At the r²SCAN level, SrCd2Br6 in R-3 shows an electron effective mass for density of states calculations of 0.37 m₀, a minimum directional electron effective mass of 0.37 m₀, an effective electron mass mn* in the direction of largest mass of 0.41 m₀, an energy of the next band above the CBM at the same k-point, relative to the CBM of 1.29 eV, a hole DOS mass of 9.01 m₀ and a mh* along the lightest direction of 1.76 m₀.

According to r²SCAN, monoclinic Pb3(PO4)2 in C2/c has an electron effective mass for density of states calculations of 1.63 m₀, a minimum directional electron effective mass of 0.53 m₀, an effective electron mass mn* in the direction of largest mass of 2.08 m₀, an energy of the next band above the CBM at the same k-point, relative to the CBM of 1.01 eV, a hole DOS mass of 7.01 m₀ and a mh* along the lightest direction of 1.68 m₀.

At the r2SCAN+rVV10 level, Be₃Ga₇AlI₁₆ in P1 shows an electron effective mass for density of states calculations of 0.65 m₀, a minimum directional electron effective mass of 0.41 m₀, an effective electron mass mn* in the direction of largest mass of 1.17 m₀, an energy of the next band above the CBM at the same k-point, relative to the CBM of 0.09 eV, a hole DOS mass of 1.97 m₀ and a mh* along the lightest direction of 1.03 m₀.

According to r²SCAN, Pb₂Cd(BO₃)₂ in P-3 has an electron effective mass for density of states calculations of 3.98 m₀, a minimum directional electron effective mass of 1.12 m₀, an effective electron mass mn* in the direction of largest mass of 4.39 m₀, an energy of the next band above the CBM at the same k-point, relative to the CBM of 0.93 eV, a hole DOS mass of 8.60 m₀ and a mh* along the lightest direction of 2.10 m₀.

At the r2SCAN+rVV10 level, Li2Al2TeO7 in R32 shows an electron effective mass for density of states calculations of 0.74 m₀, a minimum directional electron effective mass of 0.67 m₀, an effective electron mass mn* in the direction of largest mass of 0.83 m₀, an energy of the next band above the CBM at the same k-point, relative to the CBM of 3.45 eV, a hole DOS mass of 4.71 m₀ and a mh* along the lightest direction of 1.44 m₀.

According to r2SCAN+rVV10, LiGaSnO4 in P4122 has an electron effective mass for density of states calculations of 0.35 m₀, a minimum directional electron effective mass of 0.35 m₀, an effective electron mass mn* in the direction of largest mass of 0.36 m₀, an energy of the next band above the CBM at the same k-point, relative to the CBM of 2.51 eV, a hole DOS mass of 15.72 m₀ and a mh* along the lightest direction of 4.25 m₀.

According to r2SCAN+rVV10, CdAs2O6 in P-31m has an electron effective mass for density of states calculations of 0.29 m₀, a minimum directional electron effective mass of 0.28 m₀, an effective electron mass mn* in the direction of largest mass of 0.34 m₀, an energy of the next band above the CBM at the same k-point, relative to the CBM of 2.94 eV, a hole DOS mass of 7.30 m₀ and a mh* along the lightest direction of 1.51 m₀.

According to r2SCAN+rVV10, Li₂PbF₆ in R-3 has an electron effective mass for density of states calculations of 1.00 m₀, a minimum directional electron effective mass of 1.02 m₀, an effective electron mass mn* in the direction of largest mass of 1.06 m₀, an energy of the next band above the CBM at the same k-point, relative to the CBM of 5.00 eV, a hole DOS mass of 12.55 m₀ and a mh* along the lightest direction of 2.37 m₀.

At the r²SCAN level, IF5 in I4 shows an electron effective mass for density of states calculations of 11.07 m₀, a minimum directional electron effective mass of 0.66 m₀, an effective electron mass mn* in the direction of largest mass of 23.6 m₀, an energy of the next band above the CBM at the same k-point, relative to the CBM of 1.28 eV, a hole DOS mass of 21.26 m₀ and a mh* along the lightest direction of 17.13 m₀.

At the r2SCAN+rVV10 level, PbCu₂SiS₄ in Pmn2₁ shows an electron effective mass for density of states calculations of 2.03 m₀, a minimum directional electron effective mass of 0.35 m₀, an effective electron mass mn* in the direction of largest mass of 2.48 m₀, an energy of the next band above the CBM at the same k-point, relative to the CBM of 0.09 eV, a hole DOS mass of 2.53 m₀ and a mh* along the lightest direction of 0.83 m₀.

According to r²SCAN, vacancy-ordered double perovskite Cs₂SnBr₆ has an electron effective mass for density of states calculations of 0.37 m₀, a minimum directional electron effective mass of 0.39 m₀, an effective electron mass mn* in the direction of largest mass of 0.39 m₀, an energy of the next band above the CBM at the same k-point, relative to the CBM of 4.22 eV, a hole DOS mass of 6.44 m₀ and a mh* along the lightest direction of 1.73 m₀.

At the r2SCAN+rVV10 level, LiBiMgCl₆ in P312 shows an electron effective mass for density of states calculations of 2.02 m₀, a minimum directional electron effective mass of 1.07 m₀, an effective electron mass mn* in the direction of largest mass of 10.8 m₀, an energy of the next band above the CBM at the same k-point, relative to the CBM of 0.47 eV, a hole DOS mass of 2.37 m₀ and a mh* along the lightest direction of 1.32 m₀.